Simulation summary

Compound	Space group	Case	Method	Remark	Result	measured
SmNiB4	Cmmm	-	r²SCAN	-	mean atomic volume 10.0 A^3/atom	-
monoclinic SrLaNiH5	P2_1/c	-	r²SCAN	-	modulus of elasticity in shear 23 GPa; tensile modulus 58 GPa	-
triclinic Cs5TlSc2(BO3)4 (001)	P-1	-	r²SCAN	-	E_vac − E_VBM 4.82 eV	-
hexagonal VMoMn2Si2	P-62m	-	r²SCAN	-	max. atomic moment 2.74 Bohr magnetons; magnetization 0.00 T; magnitude of the spin polarisation P at the Fermi energy 0.00 %	-
KCaVO4	Pna21	temperature: 300	Boltzmann equation in PET-MAD, on a structure that the potential relaxed and DFT didn't	-	average phonon linewidth as a percentage of frequency at 300 K from a BTE calculation with a machine learning potential (MLP) 12.05 %	-
half-Heusler MgPtSn	-	-	GGA-PBEsol	-	total magnetic moment per atom 0.00 μ_B/atom	-
orthorhombic Ti2Ag5B2	Pmmn	-	r²SCAN	-	theoretical density 8.42 g/cm³; energy relative to competing phases 47 meV per atom; crystal binding energy relative to isolated atoms 4.36 eV per atom; density of states at the Fermi energy 0.36 per eV per atom	-
sillimanite (Al2SiO5)	-	temperature: 300	Boltzmann equation in PET-MAD, on a structure that the potential relaxed and DFT didn't	-	proportion of lattice thermal conductivity due to interband phonon tunnelling at 300 K (Boltzmann transport, machine-learned interatomic potential) 4.67 %; relative weight of the four-phonon channel in the scattering of phonons that carry heat, from MLIP-based Boltzmann transport at 300 K 6.4 %; MFP below which phonons contribute 50% of κ_lat at 300 K (ML potential, BTE) 42.3 nm; aa component of the lattice thermal conductivity tensor at 300 K (phonon Boltzmann equation, ML interatomic potential) 14.29 W/mK; κph,b (300 K, MLIP + BTE) 13.99 W/mK; κph ∥ c (300 K, BTE, ML potential) 24.78 W/mK	thermal conductivity = 9.1 W/(m K) (sillimanite, dense, approximate), thermal conductivity = 9.08 W/(m K) (sillimanite, 298 K, natural)
orthorhombic Ni6GeO8	Cmmm	-	r²SCAN+U+rVV10	-	total magnetic moment per atom 0.00 μ_B/atom	-
Y2SbTe3	P-4m2	-	r²SCAN+rVV10	-	B0 66 GPa	-
cubic ZnIr2Se4	Fd-3m	temperature: 300	HSE	-	κL along c at 300 K (HSE06, phonon BTE) 19.83 W/mK	-
La6BiSe7	R3	-	r²SCAN	-	total magnetic moment per atom 0.00 μ_B/atom	-
cubic BaNiH3	Pm-3m	-	r²SCAN, from the optical spectrum	-	intraband plasma frequency 3.40 eV	-
FeN	F-43m	(111) surface	r²SCAN	may be polar	γ_surf 1.68 J m-2	-
tetragonal HgCd3Se4	P-4m2	temperature: 300	r²SCAN+rVV10	-	c-axis lattice thermal conductivity at 300 K from the Boltzmann transport equation with r2SCAN 0.63 W/mK	-
trigonal NbTeI (10-13)	P31m	-	r²SCAN+rVV10	-	γ_surf 0.35 J m-2	-
Li8Cu3HgGe4	P-43m	(111) surface	r²SCAN+rVV10	-	γ_surf 0.91 J m-2	-
triclinic ScSeS	P-1	-	perturbation theory (r²SCAN)	-	electronic relative permittivity εel provided to AMSET 9.5	-
Tl4CdTe3	I4/mcm	-	r²SCANh	-	theoretical bandgap 0.00 eV	-
rhombohedral aluminum monosulfide (11-20)	R3m	-	r²SCAN+rVV10	-	γ_surf 1.01 J m-2	-
orthorhombic Sr2WO5	P2_12_12_1	temperature: 300	r²SCAN+U	-	largest eigenvalue of κ_lat (r2SCAN+U, phonon BTE, T = 300 K) 1.48 W/mK; average lattice thermal conductivity of the isotopically pure crystal at 300 K (BTE, r2SCAN+U) 1.10 W/mK; r2SCAN+U BTE 4ph share of heat-carrying phonon scattering at T = 300 K 17.9 %; thermal-conductivity-weighted median phonon mean free path Λ50 at 300 K (Boltzmann transport, r2SCAN with Hubbard U) 1.4 nm; a-axis lattice thermal conductivity κ_lat at 300 K (r2SCAN+U, phonon BTE) 0.85 W/mK; κ_lat,b (300 K, BTE, r²SCAN+U) 0.95 W/mK	-
orthorhombic potassium osmate	Amm2	-	HSE	-	theoretical bandgap 2.52 eV	-
monoclinic W6O15N	Pm	-	GGA-PBEsol	-	E_form -2.06 eV per atom	-
tetragonal Ni11BeGe4	I4_1/amd	-	r²SCAN	-	slope of wavenumber versus pressure for the highest mode at the Brillouin zone centre 3.84 cm⁻¹ per GPa; −∂ln ω/∂ln V of the highest-frequency phonon at Γ 2.06; pressure derivative of the highest Raman-active phonon frequency 3.84 cm⁻¹ per GPa; γ_min for Γ-point modes with ω > 50 cm⁻¹ 1.60; bulk modulus under hydrostatic pressure 209 GPa; highest Γ-point phonon frequency without LO–TO splitting 389 1/cm	-